First-principles data

With DFT-PBEsol, we obtain for F at an interstitial site (Fᵢ) in TaNb₄C₄ [I4/m] (remark: with one C atom pushed out of its site) a binding energy Eb of one inserted F atom of 1.86 eV and a volume occupied by a single inserted F atom of 6.8 Å3.
With the study of doping limits (r²SCAN, against HSE06's band edges), we obtain for Sr₂Sn [Pnma] a Fermi-level limit for hole doping, measured upward from the top of the valence band of -0.53 eV.
Calculations on the (20-21) surface of NdNi6Ge4 [P-6m2] (no spin) with DFT (LDA) yield a specific surface energy of 1.61 J m-2.
With DFT-PBEsol, we obtain for Ni5Ir [C2/m] a bulk elastic modulus of 241 GPa.
With DFT-r2SCAN, we obtain for the Zr₂Se (201) surface [Pnma] a specific surface energy of 1.37 J m-2.
Calculations on the Ti₂CuSi₂ (221) surface [P4/mbm] with DFT-r2SCAN yield a specific surface energy of 1.90 J m-2.
Calculations on the Ag₇Al₃ (112̄) surface [C2/m] with DFT-r2SCAN yield a specific surface energy of 0.92 J m-2.
With r²SCAN+rVV10, we obtain for the (041) surface of Sr3Ag2Sn3 [Cmcm] a specific surface energy of 0.79 J m-2.
Calculations on a neutral Te vacancy (V(Te)) in rock-salt lead telluride with r²SCAN+rVV10 with the RPA's correction yield a RPA-corrected tellurium vacancy formation energy of 2.49 eV.
Calculations on In₂TeSe₄ [C2/m] with r²SCAN+rVV10 yield a crystallographic density Dx of 5.57 g/cm^3, a signed distance to the hull of all other phases (positive above) of 16 meV atom⁻¹ and a cohesive energy per atom of 3.13 eV/atom.
With r²SCAN+rVV10, we obtain for Li₆Ag₂Sn [R3̄m] a net magnetic moment μ of 0.00 μ_B/atom.
With an optimally tuned hybrid with spin-orbit coupling, we obtain for Ag₂ZnSiTe₄ [I4̄] a computed band gap of 1.60 eV.
With DFT-r2SCAN, we obtain for the SmCu₄Ag (110) surface [F4̄3m] a work function φ of 3.78 eV.
With the study of adsorption in HSE06+D4 (starting from r²SCAN's structures), we obtain for the beta1-Cu₃Al (110) surface [Fm3̄m] a HSE06-D4 Ead of S of -1.87 eV.
Calculations on In5As3Se3 [Pmm2] with a fit to the RPA's screening (on r²SCAN's bands) yield an inverse screening length of 1.14 Å⁻¹.
With DFT-r2SCAN, we obtain for MnFe₁₄Al [Cmmm] an E_form of -0.01 eV/atom.
Calculations on the ScRuSi (101) surface [Pnma] with DFT-r2SCAN yield a work function φ of 3.49 eV.
With r²SCAN, with a whole hole, we obtain for Ti5VC6 [C2/m] (element: C, hole: whole) a C K-edge energy at the first inflection point (full core hole) of 281.8 eV, a C K-edge first-peak energy with a full core hole of 284.9 eV, a C K-edge XANES first-peak cross section (full core hole) of 2.598 Mb and a C K-edge XANES main peak position with a full core hole of 284.9 eV.
Calculations on O at an interstitial site (Oᵢ) in AgHg₂AlSe₄ [I4̄2m] with the study of a defect (r²SCAN+rVV10, against HSE06's band edges) yield a mid-gap defect formation energy in the most favourable chemical-potential limit of 2.86 eV and an interstitial formation energy at mid-gap (elemental reference) of -1.03 eV.
Calculations on Ga₃Nb₁₂BO₃₆ [Cm] with r²SCANh yield an E_form of -2.65 eV/atom.
With DFT-r2SCAN, we obtain for CaNiGa₄ [Cmcm] a net magnetic moment μ of 0.00 μ_B/atom.
With DFT-r2SCAN, we obtain for Er₅Pd₂Te [I4/mcm] an E_form of -0.88 eV/atom.
Calculations on the (010) surface of MnFeSi2 [P21] with PET-MAD, on structures that it relaxed and DFT didn't (remark: on the MnSi side of (010), nearest to Fe and Mn) yield a dissociative adsorption energy of NH₃ with fragments on neighboring sites, relaxed and evaluated with a machine-learned potential of -0.75 eV.
With DFT-r2SCAN, we obtain for AgAlGeTe₄ [I4̄] a net magnetic moment μ of 0.00 μ_B/atom.
With DFT-r2SCAN, we obtain for SrGeO3 [Pm-3m] a crystallographic density Dx of 6.29 g/cm^3, a signed distance to the hull of all other phases (positive above) of 84 meV atom⁻¹ and a cohesive energy per atom of 5.28 eV/atom. Experimentally, SrGeO3 (triclinic, P-1) has a density of 4.47 g/cm³ (direct density measurement).
Calculations on Na at an interstitial site (Naᵢ) in Hf₂ON₂ [P1] with r²SCAN, against HSE06's band edges yield a depth of the donor charge transition level from the CBM of 0.28 eV, an acceptor transition level relative to the valence band maximum of 2.80 eV and an ionization energy of the deepest defect level, measured from the nearer band edge of 0.28 eV.
With DFT-r2SCAN, we obtain for MgPd₄Au [Cmmm] a crystallographic density Dx of 11.58 g/cm^3, a signed distance to the hull of all other phases (positive above) of 1 meV atom⁻¹, a cohesive energy per atom of 3.96 eV/atom and a density of states at the Fermi level of 0.58 per eV per atom.
With DFT-PBEsol, we obtain for NaBa₇(O₂)₈ [I4mm] (remark: the magnetic order is undecided) a maximum on-site magnetic moment of 0.06 μB, a volume magnetization μ0M of 0.03 T, an absolute value of the spin polarization at EF of 70 % and a magnetic energy difference ΔE = E_other − EFM (lowest-energy other order) of 1 meV per magnetic atom.
With r²SCAN+rVV10, we obtain for NdBiO₂Cl₂ [P4/nmm] (remark: 4f moments left out) a net magnetic moment μ of 0.00 μ_B/atom.
Calculations on K₂Cu₂Te₅ [Cmcm] with DFT-r2SCAN yield an E_form of -0.51 eV/atom.
Calculations on Fe6CoGe [R-3m] with DFT-r2SCAN yield a crystallographic density Dx of 8.20 g/cm^3, a signed distance to the hull of all other phases (positive above) of 20 meV atom⁻¹, a cohesive energy per atom of 4.66 eV/atom and a density of states at the Fermi level of 0.54 per eV per atom.
Calculations on Ta₂V₃Mn [R3̄m] with DFT-r2SCAN yield an E_form of -0.19 eV/atom.